First-principles data

LAK on r2SCAN geometries gives an In atom (bonded to 6 O; to 7 O without the defect; 2.93 Å from the defect) at interstitial H (charge -1; as a hydroxyl; nearest metals Zn at 2.4 Å, In at 2.6 Å, In at 2.6 Å, In at 2.7 Å and In at 2.9 Å) in amorphous In-Zn oxide (In:Zn = 5:1) (remark: such values missed their lab check, which had only other elements; a learned potential made the glass; metals trap two of the electrons, and in HSE06 such forms are almost never as stable as charge +1; includes a lasting rearrangement of the glass) a C_Q(¹¹⁵In) of 184 MHz.